Calculated properties

Crystal  Symmetry  System  Method  Remark  Result
rhombohedral Ga3Al4P6As  R3m  -  r2SCAN+rVV10  -  atomic volume 20.6 Å³ per atom
tetragonal YInSbAsO8  I-4m2  -  r2SCAN meta-GGA  -  static dielectric constant κ 17.9
cubic Ru2AlSi  Fm-3m  [110] axis strained uniaxially by +1%  PET-OMat-S (machine-learned potential)  -  lowest zone-center optical phonon frequency (negative if imaginary) 180.9 cm-1
tetragonal AcCuOTe  P4/nmm  +1% (001) biaxial strain  TM  -  calculated bandgap energy 1.02 eV
Al2CO  R-3m  -  vdW-DF  -  atomic volume 10.4 Å³ per atom
monoclinic Cd2Sn2PAs3  C2  -  DFT (PBEsol)  -  bulk modulus 57 GPa
orthorhombic Si2CN4  Aea2  -  MACE-MPA-0 (machine-learned potential)  -  atomic volume 13.6 Å³ per atom
MgTl2SiS4  I-42m  -  HSE06 hybrid DFT  -  calculated bandgap energy 1.46 eV
tetragonal CdZn3Se4  P-4m2  -1.5% (110) biaxial strain  DFT (PBEsol)  -  strain-induced change in total energy 2.369 meV/atom; average of the two in-plane principal stresses (tension taken as positive) -1.082 GPa
ScGe2SbSe5  P3m1  -  r2SCAN+rVV10  without LO-TO splitting  maximum zone-center phonon frequency (no LO-TO splitting) 285 cm-1
trigonal Cd3ZnS3Se  P3m1  -  HSE06 hybrid DFT  -  calculated bandgap energy 1.78 eV
monoclinic La2AlPtGe2  Pc  -  PET-OMAD-S (machine-learned potential)  -  bulk modulus 83 GPa
Fe2GaAl  I4/mmm  -  DFT (PBEsol)  -  electronic density of states near the Fermi level (within about 0.4 eV) 1.119 states/eV per atom; degree of spin polarisation around E_F -57.65 %; highest spin moment of any atom 0.705 μB
tetragonal ditungsten boride  I4/mcm  -  WC  -  electronic density of states near the Fermi level (within about 0.2 eV) 0.580 states/eV per atom
orthorhombic GeSi3  Cmcm  -1.5% (001) biaxial strain  r2SCAN meta-GGA  -  largest Si–ligand distance in the first coordination shell 2.384 angstrom; strain along the (001) plane normal 0.744 %
Sc2TiIn3  P4/mmm  -  r2SCAN meta-GGA  doubtful: two programs disagree under PBEsol  c-axis length 13.10 angstrom